## reaction Ir(CH3C(O)CHC(CH2)O)(acac)2* → Ir(acac)2* + CH3C(O)CHC(CH2)O* on Si-terminated IrSi(011) (axes b < a < c), acac: acetylacetonate
rev-vdW-DF2 results
remark: the barrier may be too low, as DFT didn't follow the whole path; DFT didn't follow the whole path
Ir-O distance in the transition state (breaking bond): 2.62 Å
magnitude of the transition state's imaginary frequency (rigid slab): 74 cm-1
net Bader charge on the adsorbate in the transition state: -3.06 e
zero-point correction to the forward barrier: -0.03 eV

## reaction Ir(hfac)* + O* → Ir* + CF3C(O)2CHC(CF3)O* on Ir(111), hfac: hexafluoroacetylacetonate
rev-vdW-DF2 results
remark: the saddle is only one stage's, and another may be higher; DFT didn't follow the whole path
Ir-O distance in the transition state (breaking bond): 3.02 Å
C-O distance in the transition state (forming bond): 1.41 Å
magnitude of the transition state's imaginary frequency (rigid slab): 53 cm-1
net Bader charge on the adsorbate in the transition state: -1.48 e
zero-point correction to the forward barrier: -0.06 eV